We ran DFT (r2SCAN) on SnGe4Si7 in P3m1 (+1.5% biaxial strain in the (0001) plane) and found that its cell parameter a is 4.017 Å, its lattice constant c is 19.37 Å, its ρ_calc is 3.718 g/cc, its ⟨dNN⟩ is 2.408 Å, its d_min(Sn–first shell) is 2.543 Å and its longest center-to-vertex distance in the Sn coordination polyhedron is 2.598 Å. When GeSi₃ in P4̄m2 (on the lattice of SnSi3) is calculated with DFT (r2SCAN), the polycrystalline shear modulus in the Voigt-Reuss-Hill approximation is 57.59 GPa, the Hill Young's modulus EH is 124.9 GPa, the elastic stiffness c11 is 133.4 GPa, the elastic stiffness c12 is 0.48 GPa and the elastic stiffness c13 is 17.18 GPa. We ran hybrid DFT (HSE06) on Zr₂WGe₂ in P4/mbm (remark: without LO-TO splitting) and found that its top zone-centre optical mode is 303 cm-1. When HfWO₅ in C2/m (+1% uniaxial strain along [001], other dimensions held) is calculated with PET-OMAD-S (machine-learned potential), the strain energy is 1.426 meV per atom and the longitudinal stress in uniaxial tension (+) or compression (−) is 3.247 GPa. When Hg₃BeS₂Se₂ in Cmm2 is calculated with DFT (PBEsol), the volume per atom is 23.7 Å^3/atom. We ran rVV10 on C8H28F6N2O4V2 in P-1 and found that its volume per atom is 8.7 Å^3/atom. We ran SevenNet-l3i5+D3(BJ) (machine-learned potential) on Mg₂InSbN₄ in Pmn2₁ and found that its volume per atom is 13.9 Å^3/atom. When ZrRuSi in P4/nmm is calculated with DFT (r2SCAN), the ρ_calc is 7.181 g/cc, the ⟨dNN⟩ is 2.574 Å, the cell parameter a is 4.012 Å, the lattice constant c is 6.333 Å and the minimum Ru–neighbor distance d_min is 2.443 Å. We ran vdW-DF2 on RuPtAl2 in P4/mmm and found that its density of states within about 0.2 eV of the Fermi energy is 0.215 states/eV per atom, its average band velocity magnitude at EF is 6.469 10⁵ m/s, its polycrystalline shear modulus in the Voigt-Reuss-Hill approximation is 79.80 GPa, its Hill Young's modulus EH is 206.9 GPa, its elastic stiffness c11 is 275.0 GPa and its elastic stiffness c12 is 112.0 GPa. When LiCuBi2Se4 in P2/m is calculated with hybrid DFT (HSE06), the computed minimum vertical band gap is 1.126 eV. We ran HSE06+D3 on C₂₈H₁₆N₂ in C2/c and found that its longest center-to-vertex distance in the C coordination polyhedron is 1.428 Å. We ran DFT (PBEsol) on inverse Heusler Mn₂CoGe in F4̄3m (-1.5% biaxial strain in the (001) plane) and found that its local orbital moment on the most magnetic species is 0.018 μ_B, its strain energy is 3.017 meV per atom and its mean biaxial stress (tension positive) is -2.878 GPa.